Simulation summary

[DFT (r2SCAN)] amorphous In-Ga-Zn oxide (In:Ga:Zn = 4:1:1), 12 Zn atoms, defect-free, quenched sample 2 (remark: such values missed their lab check; a learned potential made the glass): ⁶⁷Zn C_Q magnitude averaged over all sites = 30.5 MHz, average magnitude of C_Q(⁶⁷Zn) for the 6 Zn atoms bonded to 4 O = 28.0 MHz, average magnitude of C_Q(⁶⁷Zn) for the 3 Zn atoms bonded to 5 O = 25.4 MHz
[r2SCAN with semicore states] In-Ga-Zn oxide (amorphous, 4:2:3 metal atomic ratio), 24 Zn atoms, defect-free, quenched sample 2 (remark: such values missed their lab check; a learned potential made the glass): ⁶⁷Zn C_Q magnitude averaged over all sites = 20.3 MHz, average magnitude of C_Q(⁶⁷Zn) for the 18 Zn atoms bonded to 4 O = 22.8 MHz, average magnitude of C_Q(⁶⁷Zn) for the 6 Zn atoms bonded to 5 O = 13.1 MHz
[LAK on r2SCAN geometries] In-Ga-Zn oxide (amorphous, 5:1:6 metal atomic ratio), defect-free (remark: such values missed their lab check; a learned potential made the glass): mean size of the quadrupole coupling C_Q of ⁶⁷Zn (highest of 4 quenched samples) = 21.0 MHz, scatter (1σ) of the mean size of the quadrupole coupling C_Q of ⁶⁷Zn (over 4 quenched samples) = 0.2 MHz, mean size of the quadrupole coupling C_Q of ⁷¹Ga (mean over 4 quenched samples) = 17.7 MHz, mean size of the quadrupole coupling C_Q of ⁷¹Ga (lowest of 4 quenched samples) = 16.0 MHz, mean size of the quadrupole coupling C_Q of ⁷¹Ga (highest of 4 quenched samples) = 18.6 MHz, scatter (1σ) of the mean size of the quadrupole coupling C_Q of ⁷¹Ga (over 4 quenched samples) = 1.2 MHz
[r2SCAN with semicore states] amorphous In-Ga-Zn oxide (In:Ga:Zn = 2:1:2), 28 Zn atoms, defect-free, quenched sample 4 (remark: such values missed their lab check; a learned potential made the glass): ⁶⁷Zn C_Q magnitude averaged over all sites = 22.3 MHz, average magnitude of C_Q(⁶⁷Zn) for the 22 Zn atoms bonded to 4 O = 22.6 MHz, average magnitude of C_Q(⁶⁷Zn) for the 5 Zn atoms bonded to 5 O = 20.1 MHz
[HSE06 on r2SCAN geometries] a-InGaZnO4 obtained at a quenching rate of 270 K ps⁻¹, defect-free (remark: such values missed their lab check; a learned potential made the glass): mean size of the quadrupole coupling C_Q of ⁶⁷Zn (highest of 8 quenched samples) = 26.9 MHz, scatter (1σ) of the mean size of the quadrupole coupling C_Q of ⁶⁷Zn (over 8 quenched samples) = 2.4 MHz, mean size of the quadrupole coupling C_Q of ⁷¹Ga (mean over 8 quenched samples) = 17.4 MHz, mean size of the quadrupole coupling C_Q of ⁷¹Ga (lowest of 8 quenched samples) = 15.8 MHz, mean size of the quadrupole coupling C_Q of ⁷¹Ga (highest of 8 quenched samples) = 19.9 MHz, scatter (1σ) of the mean size of the quadrupole coupling C_Q of ⁷¹Ga (over 8 quenched samples) = 1.2 MHz
[DFT (r2SCAN)] In-Ga-Zn oxide (amorphous, 5:1:3 metal atomic ratio), 24 Zn atoms, defect-free, quenched sample 3 (remark: such values missed their lab check; a learned potential made the glass): ⁶⁷Zn C_Q magnitude averaged over all sites = 19.5 MHz, average magnitude of C_Q(⁶⁷Zn) for the 20 Zn atoms bonded to 4 O = 20.4 MHz, average magnitude of C_Q(⁶⁷Zn) for the 4 Zn atoms bonded to 5 O = 15.2 MHz
[HSE06 on r2SCAN geometries] amorphous oxide of In and Zn in the atomic ratio 1:3, 54 Zn atoms, defect-free, quenched sample 2 (remark: such values missed their lab check; a learned potential made the glass): ⁶⁷Zn C_Q magnitude averaged over all sites = 20.2 MHz, average magnitude of C_Q(⁶⁷Zn) for the 38 Zn atoms bonded to 4 O = 19.8 MHz, average magnitude of C_Q(⁶⁷Zn) for the 15 Zn atoms bonded to 5 O = 19.6 MHz
[r2SCAN with semicore states] In-Ga-Zn oxide (amorphous, 3:1:2 metal atomic ratio), 24 Zn atoms, defect-free, quenched sample 7 (remark: such values missed their lab check; a learned potential made the glass): ⁶⁷Zn C_Q magnitude averaged over all sites = 21.6 MHz, average magnitude of C_Q(⁶⁷Zn) for the 18 Zn atoms bonded to 4 O = 20.6 MHz, average magnitude of C_Q(⁶⁷Zn) for the 5 Zn atoms bonded to 5 O = 19.6 MHz